Within HSE06, NaBaYF6 (P-6) is found to have a theoretical bandgap of 9.02 eV.
LuPdPb (F-43m) was studied in r2SCAN, where its average volume per atom equals 24.0 Å3/atom.